Computed values

r2SCAN+rVV10 run on Bi2GaY6 (space group P-62m, hexagonal) finished: mean Bader charge on yttrium atoms = 1.18 e, mean Bader charge on gallium atoms = -2.74 e, mean Bader charge on bismuth atoms = -2.17 e